1. low-density amorphous InGaZnO$_4$ (4.75 g/cm³), Ga atom (bonded to 4 O; 3.39 Å from the defect) at interstitial H (charge +1; as a hydroxyl; nearest metals Zn at 2.4 Å, Ga at 2.5 Å, Ga at 2.6 Å, In at 2.8 Å and In at 3.0 Å): DFT-r2SCAN (remark: not checked against measurements; a learned potential made the glass; includes a lasting rearrangement of the glass; without the cell's charged background, about 0.2 eV higher per unit of positive charge; with the core hole its sign may differ) initial-state gallium 1s core-electron binding energy minus its mean value in the film without defects -0.24 eV, change in the atom's initial-state Ga 1s binding energy on introducing the defect 0.18 eV